Formula & Space group & Theory & Formation energy per atom [eV per atom] & measured \\
\hline
chalcopyrite silver indium selenide & - & HSE06+D3 & -0.48 & formation enthalpy -241.8 kJ/mol, or -0.6265 eV/atom \\
barium tellurite & P2$_1$/m & HSE & -1.95 & - \\